compound & space group & system & theory & remark & result \\
\hline
Ti$_{2}$MoGa & #123 & - & PET-OMat-S (machine-learned potential) & without LO-TO splitting & highest-frequency Γ mode without LO–TO splitting 289 cm-1 \\
Cu$_{2}$NiPt & #123 & with the lattice vectors of Cu$_{2}$NiCo & PBEsol & without LO-TO splitting & highest-frequency Γ mode without LO–TO splitting 316 cm-1 \\
MgV$_{2}$S$_{6}$ & #12 & (001) plane strained biaxially by +1.5% & PBEsol & - & lowest Γ-point phonon frequency excluding acoustic modes (imaginary reported as negative) 76.29 cm-1 \\
VTaC & #160 & - & r²SCAN & - & lowest Γ-point phonon frequency excluding acoustic modes (imaginary reported as negative) 195.9 cm-1 \\